Calculated properties

With DFT (r2SCAN), we obtain for chromium substituting for gallium in GaP (gallium phosphide) (defect charge -1, spin magnetic moment 4 μ_B) (remark: rough, as its electronic state depends on the k-points) a distance from Cr to P (the nearest P) of 2.37 Å, a stretching force constant between Cr and P (the nearest P) of 6.8 eV/Å², a distance from Cr to P (the 2nd to 4th nearest P) of 2.38 Å and a stretching force constant between Cr and P (the 2nd to 4th nearest P) of 6.3 eV/Å².